DFT results

monoclinic cadmium tin oxide CdSnO₂ in P2₁/m, indium atom occupying a tin lattice site (site 1 of 2), 1 of 8 replaced
functional: rVV10
calculated gap between the highest occupied and lowest unoccupied levels: 0.049 eV

BaAl2S4 in P4/nbm, neutral Al interstitial, 28-atom cell
functional: PBE0-1/3
calculated gap between the highest occupied and lowest unoccupied levels: 2.290 eV
total spin moment per cell: 1 μ_B
max. atomic spin moment m_s: 0.431 μ_B

trigonal hafnium titanium tin sulfide HfTiSnS₆ in P3m1, neutral missing hafnium atom, 36-atom host supercell
functional: OFR2
remark: doubtful: the moment doesn't fit the electron count, so bands are partly filled on this k-mesh
calculated gap between the highest occupied and lowest unoccupied levels: 0.000 eV

In7NP6 in Cm, S substituting for P (site 3 of 3), 1 in 12
functional: HSE06
calculated gap between the highest occupied and lowest unoccupied levels: 0.000 eV

In2SnS in I-42d, Sb substituting for Sn, 1 in 8
functional: PBEsol
calculated gap between the highest occupied and lowest unoccupied levels: 0.000 eV

orthorhombic GaAl₆P₂As₅ in Imm2, neutral aluminum interstitial, 28-atom host supercell
functional: HSE06
calculated gap between the highest occupied and lowest unoccupied levels: 0.000 eV

beta-Si₃N₄ in P6₃/m, rhodium atom occupying a silicon lattice site, 1 of 18 replaced
functional: HISS
calculated gap between the highest occupied and lowest unoccupied levels: 2.400 eV
total spin moment per cell: 1 μ_B
max. atomic spin moment m_s: 0.465 μ_B

rhombohedral In₆AlAs₄Sb₃ in R3m, neutral missing indium atom (site 1 of 6), 42-atom host supercell
functional: HSE06
calculated gap between the highest occupied and lowest unoccupied levels: 0.000 eV